formula	space group	functional	remark	energy of mixing from V3Ge and V3As in the Pm-3n structure [meV/atom]
V12GeAs3	Fm-3	rMS-RPBEl	doubtful: it includes the strain energy of another functional's geometry	-2.203